Hf2Mn3Ge in P6_3/mmc, No. 194 by r2SCAN => mean energy of a set of vacancies 2.45 eV